*CH$_{2}$ → *CH + *H on theta-CuAl$_{2}$(001) (Al-terminated) was studied in harmonic transition-state theory on rev-vdW-DF2 (remark: this method missed its lab check on barriers; the surface itself rearranges), where its log10 k$_{fwd}$ (s⁻¹) at 200 °C equals 0.3, its log10 k$_{fwd}$ (s⁻¹) at 300 °C equals 2.6, its log10 k$_{fwd}$ (s⁻¹) at 400 °C equals 4.2 and its 300 °C reverse rate constant per site at unit coverages, log10(k/s⁻¹) equals 5.0. Within r2SCAN + SOC, tetragonal Cu$_{4}$Pd [P4$_{2}$/m] (after r2SCAN structural relaxation) is found to have a ⟨v$_{F}$⟩ of 8.09 ×10⁵ m/s.